[r2SCAN meta-GGA] Σ9 (221)[1-10] symmetric tilt grain boundary in rock-salt MgO (remark: from thin grains and few k-points, so it can be tenths of an eV off): highest occupied level relative to the bulk valence band maximum = 0.75 eV, lowest empty level relative to the bulk conduction band minimum = -1.39 eV
[DFT (PBEsol)] monoclinic HfO2 with a (-221) twin boundary (remark: from thin grains and few k-points, so it can be tenths of an eV off; may depend on the cell's size): highest occupied level relative to the bulk valence band maximum = -0.11 eV, lowest empty level relative to the bulk conduction band minimum = 0.18 eV
[r2SCAN meta-GGA] diamond-cubic Si Σ3 (110)/(114)[1-10] ATGB (remark: from thin grains and few k-points, so it can be tenths of an eV off; may depend on the cell's size): highest occupied level relative to the bulk valence band maximum = 0.16 eV, lowest empty level relative to the bulk conduction band minimum = -0.06 eV
[DFT (PBEsol)] the Σ5 (210)[001] symmetric tilt grain boundary in rutile SnO2 (remark: from thin grains and few k-points, so it can be tenths of an eV off; the two grains' band edges are offset, which narrows the gap; may depend on the cell's size): highest occupied level relative to the bulk valence band maximum = -0.03 eV, lowest empty level relative to the bulk conduction band minimum = -0.04 eV
[DFT (PBEsol)] Σ7 (321)[-111] symmetric tilt grain boundary in diamond-cubic C (remark: from thin grains and few k-points, so it can be tenths of an eV off; the cell has a built-in field): highest occupied level relative to the bulk valence band maximum = -0.12 eV, lowest empty level relative to the bulk conduction band minimum = -0.40 eV